DFT results

LuFe₆Sn₆ (P6/mmm, No. 191)
functional: r2SCAN
mass density: 9.01 g/cm3
energy relative to the most stable decomposition products: 59 meV per atom
crystal binding energy relative to isolated atoms: 4.05 eV per atom
DOS at the Fermi level: 0.42 per eV per atom

MgTi₂O₄ (R3m, No. 160)
functional: r2SCAN
mass density: 4.01 g/cm3
energy relative to the most stable decomposition products: 20 meV per atom
crystal binding energy relative to isolated atoms: 6.30 eV per atom
DOS at the Fermi level: 0.33 per eV per atom
measured: MgTi2O4 (spinel, Fd-3m): density 4.05 g/cm³ (pycnometry)

zinc diarsenide (ZnAs₂) (P2₁/c, No. 14)
functional: r2SCAN
mass density: 5.12 g/cm3
energy relative to the most stable decomposition products: -92 meV per atom
crystal binding energy relative to isolated atoms: 2.62 eV per atom
measured: density 5.08 g/cm³

Ho₄Ir₇Ge₆ (Im3̄m, No. 229)
functional: r2SCAN
mass density: 14.05 g/cm3
energy relative to the most stable decomposition products: -97 meV per atom
DOS at the Fermi level: 0.30 per eV per atom

CaAuGa (Pnma, No. 62)
functional: r2SCAN
mass density: 8.02 g/cm3
energy relative to the most stable decomposition products: 8 meV per atom
crystal binding energy relative to isolated atoms: 3.54 eV per atom
DOS at the Fermi level: 0.40 per eV per atom

SrMg₂Au₄ (I4/mmm, No. 139)
functional: r2SCAN
mass density: 10.69 g/cm3
energy relative to the most stable decomposition products: 22 meV per atom
crystal binding energy relative to isolated atoms: 3.37 eV per atom
DOS at the Fermi level: 0.22 per eV per atom

SrZr₄Te₈ (C2/m, No. 12)
functional: PBEsol
mass density: 5.66 g/cm3
energy relative to the most stable decomposition products: 44 meV per atom
DOS at the Fermi level: 0.46 per eV per atom

Mg₅SeS₄ (I4/mmm, No. 139)
functional: r2SCAN+rVV10
mass density: 3.02 g/cm3
energy relative to the most stable decomposition products: 11 meV per atom
crystal binding energy relative to isolated atoms: 4.05 eV per atom

CuZnGaSe₃ (Cm, No. 8)
functional: r2SCAN
mass density: 5.44 g/cm3
energy relative to the most stable decomposition products: 15 meV per atom
crystal binding energy relative to isolated atoms: 3.28 eV per atom

HfCd (P4/nmm, No. 129)
functional: r2SCAN
mass density: 11.34 g/cm3
energy relative to the most stable decomposition products: -13 meV per atom
crystal binding energy relative to isolated atoms: 3.81 eV per atom
DOS at the Fermi level: 0.50 per eV per atom

YNi₇O₁₂ (Im3̄, No. 204)
functional: r2SCAN
mass density: 6.29 g/cm3
crystal binding energy relative to isolated atoms: 4.93 eV per atom
DOS at the Fermi level: 0.16 per eV per atom

Zr₃Pd₄Si₄ (Immm, No. 71)
functional: r2SCAN
mass density: 7.59 g/cm3
energy relative to the most stable decomposition products: 9 meV per atom
crystal binding energy relative to isolated atoms: 5.68 eV per atom
DOS at the Fermi level: 0.18 per eV per atom

K2AgIrCl6 (P-3m1)
functional: r2SCAN+rVV10
mass density: 3.69 g/cm3
energy relative to the most stable decomposition products: 31 meV per atom
crystal binding energy relative to isolated atoms: 3.40 eV per atom

SrCuScS₃ (Cmcm, No. 63)
functional: r2SCAN
mass density: 4.03 g/cm3
energy relative to the most stable decomposition products: -46 meV per atom
crystal binding energy relative to isolated atoms: 4.95 eV per atom

ZrMo₂Al₄ (I4/mmm, No. 139)
functional: r2SCAN
mass density: 5.66 g/cm3
energy relative to the most stable decomposition products: 35 meV per atom
crystal binding energy relative to isolated atoms: 4.88 eV per atom
DOS at the Fermi level: 0.46 per eV per atom

MgIn₂Ge₂ (P4/mbm, No. 127)
functional: r2SCAN+rVV10
mass density: 5.97 g/cm3
energy relative to the most stable decomposition products: 191 meV per atom
crystal binding energy relative to isolated atoms: 2.96 eV per atom
DOS at the Fermi level: 0.39 per eV per atom

ZnInPS (R3m, No. 160)
functional: r2SCAN
mass density: 4.40 g/cm3
energy relative to the most stable decomposition products: 67 meV per atom
crystal binding energy relative to isolated atoms: 3.17 eV per atom

AuGeTe (Pmn2₁, No. 31)
functional: r2SCAN+rVV10
mass density: 8.57 g/cm3
energy relative to the most stable decomposition products: 38 meV per atom
crystal binding energy relative to isolated atoms: 3.45 eV per atom
DOS at the Fermi level: 0.32 per eV per atom

Nb₅Bi (Cmmm, No. 65)
functional: r2SCAN
mass density: 9.80 g/cm3
energy relative to the most stable decomposition products: 55 meV per atom
crystal binding energy relative to isolated atoms: 5.72 eV per atom
DOS at the Fermi level: 0.76 per eV per atom

Sr₃Co(CN)₃ (P6₃/m, No. 176)
functional: r2SCAN
mass density: 3.78 g/cm3
energy relative to the most stable decomposition products: -94 meV per atom
crystal binding energy relative to isolated atoms: 5.47 eV per atom

HfZr₂N₄ (Pnma, No. 62)
functional: r2SCAN
mass density: 8.47 g/cm3
crystal binding energy relative to isolated atoms: 7.05 eV per atom

sulvanite Cu3NbTe4 (P-43m)
functional: r2SCAN+rVV10
mass density: 6.38 g/cm3
energy relative to the most stable decomposition products: -80 meV per atom
crystal binding energy relative to isolated atoms: 3.95 eV per atom

NaNbN₂ (R3̄m, No. 166)
functional: r2SCAN
mass density: 5.02 g/cm3
energy relative to the most stable decomposition products: 12 meV per atom
crystal binding energy relative to isolated atoms: 5.26 eV per atom

Sn₂Te₅ (C2/m, No. 12)
functional: r2SCAN
mass density: 6.15 g/cm3
energy relative to the most stable decomposition products: 33 meV per atom
crystal binding energy relative to isolated atoms: 2.68 eV per atom
DOS at the Fermi level: 0.20 per eV per atom

Sc₅GeTe₅ (C2/m, No. 12)
functional: r2SCAN
mass density: 5.31 g/cm3
energy relative to the most stable decomposition products: 20 meV per atom
crystal binding energy relative to isolated atoms: 4.56 eV per atom
DOS at the Fermi level: 0.28 per eV per atom

As4Se5 (P21)
functional: r2SCAN+rVV10
mass density: 4.53 g/cm3
energy relative to the most stable decomposition products: 50 meV per atom
crystal binding energy relative to isolated atoms: 2.94 eV per atom

Bi₂GeTe₄ (R3̄m, No. 166)
functional: optB86b-vdW
mass density: 7.34 g/cm3
energy relative to the most stable decomposition products: 4 meV per atom
measured: density 7.54 g/cm³ (hexagonal, experimental density)

BaBeSiO₄ (Cm, No. 8)
functional: r2SCAN
mass density: 4.14 g/cm3
energy relative to the most stable decomposition products: 8 meV per atom
crystal binding energy relative to isolated atoms: 6.31 eV per atom

Mg2ZrN2 (P-3m1)
functional: optB86b-vdW
mass density: 4.09 g/cm3
energy relative to the most stable decomposition products: 80 meV per atom
DOS at the Fermi level: 0.25 per eV per atom

Hf₆CN₂ (P3̄1m, No. 162)
functional: r2SCAN
mass density: 13.16 g/cm3
energy relative to the most stable decomposition products: 108 meV per atom
crystal binding energy relative to isolated atoms: 7.22 eV per atom
DOS at the Fermi level: 0.80 per eV per atom

InSb3S6 (Cmc21)
functional: r2SCAN+rVV10
mass density: 4.28 g/cm3
energy relative to the most stable decomposition products: 107 meV per atom
crystal binding energy relative to isolated atoms: 3.28 eV per atom

ZrSi₂O₆ (C2/c, No. 15)
functional: r2SCAN
mass density: 3.50 g/cm3
energy relative to the most stable decomposition products: 58 meV per atom
crystal binding energy relative to isolated atoms: 6.79 eV per atom